Simulation summary

DFT (PBE) gives a (010)-oriented orthorhombic MoW₃ surface in Cmmm (9.0 Å thick film) a work function of 4.7 eV. DFT (PBEsol) gives In replacing W (In_{W}) in a sheet of tungsten ditelluride (WTe₂) (x_In = 14.3%) a work function of 4.8 eV. SCAN gives the (010) surface plane of monoclinic rhodium silicide (RhSi) in P2₁/c (6.9 Å thick film) a work function of 4.7 eV. DFT (LDA) gives a (100)-oriented tetragonal TiYGe surface in P4/nmm (8.0 Å thick film) a work function of 3.6 eV. DFT (PBEsol) gives a (010)-oriented orthorhombic GeSiC surface in Imm2 (5.1 Å thick film) a work function of 5.1 eV. DFT (PBE) gives a (112̄0)-oriented EuGe2-type calcium disilicide surface (7.8 Å thick film) a work function of 3.8 eV. DFT (PBE) predicts that the (100) surface of Hf2CN in C2/m (9.7 Å film) has a work function of 3.3 eV. RPBE gives a (110) film of indium nitride (InN) (approx. thickness 8 Å, Y instead of the outermost In) a work function of 2.7 eV.